Computed values

Q: What does DFT (r2SCAN) give for an O atom (of a hydroxyl; neighbours Ga at 1.90 Å (which has 4 O), Ga at 1.95 Å (5 O); H at 1.002 Å; 1.0 Å from the defect) at interstitial H (charge +1; as a hydroxyl; nearest metals Ga at 2.2 Å, Ga at 2.4 Å, Ga at 2.5 Å, In at 2.9 Å and Ga at 3.3 Å) in amorphous InGaO_x (In/Ga = 1/2) (remark: such values missed their lab check; a learned potential made the glass; the sign means little, as η is near 1)?
A: The ¹⁷O quadrupole coupling C_Q (eQV_zz/h) is 4.92 MHz and the asymmetry ηQ of the quadrupole coupling tensor is 0.91.

Q: What does DFT (r2SCAN) give for an O atom (bonded to 2 In and 1 Zn; 3.23 Å from the defect) at an O vacancy holding one H (charge -1; as H on metal; the missing O was bonded to 1 In, 1 Ga and 1 Zn; nearest metals In at 1.7 Å, Ga at 1.8 Å, Ga at 2.7 Å, Ga at 3.1 Å and In at 3.7 Å) in amorphous oxide with a metal composition of In:Ga:Zn = 3:2:1 (remark: such values missed their lab check; a learned potential made the glass; metals trap two of the electrons, and in HSE06 such forms are almost never as stable as charge +1; includes a lasting rearrangement of the glass)?
A: The ¹⁷O quadrupole coupling C_Q (eQV_zz/h) is 5.12 MHz and the asymmetry ηQ of the quadrupole coupling tensor is 0.49.